DFT results

AgF$_{12}$Ga$_{11}$O$_{12}$ (space group C2) / r²SCAN+rVV10 / volume 10.6 Å³/atom
Ag6BiO8(CO3) (space group R3m) / r²SCAN+rVV10 / volume 13.0 Å³/atom
β-As2Te3 (space group R-3m) / rev-vdW-DF2 / formation energy -0.01 eV/atom; vs lab value: As2Te3 (C2/m): formation enthalpy = -37.656 kJ/mol (298.15 K)
manganese technetium nitride Mn$_{15}$TcN$_{16}$ (space group Im$\bar{3}$m) / DFT-r2SCAN / net magnetic moment 0.06 μB/atom
BaHf2S4 (space group P21/m), (201) surface / DFT-r2SCAN / surface energy 0.49 J/m2
barium mercury telluride Ba$_2$HgTe$_2$ (space group P4/nmm), neutral tellurium monovacancy, under tellurium-rich conditions / r²SCAN+rVV10 / formation energy 3.53 eV
yttrium niobium cobalt boride Y$_{12}$NbCo$_{35}$B$_{24}$ (space group Cmmm) / DFT-r2SCAN / calculated band gap 0.00 eV
KBa$_{3}$CdAsS$_{3}$ (space group R3m, no. 160) / DFT-r2SCAN / bulk modulus 31 GPa